Simulation summary

SiB5CP5 in No. 156 was studied in r2SCAN+rVV10, where its V/N equals 11.4 Å³ per atom.

Mg4HfRh6As6 in Im-3m was studied in DFT (r2SCAN), where its V/N equals 16.3 Å³ per atom.

Within r2SCAN+U, LiFeSb2O7 in C2221 is found to have a V/N of 10.4 Å³ per atom.

Within HSE06+D3, Cs6Mg5As4S2 in Ibam is found to have a V/N of 29.9 Å³ per atom.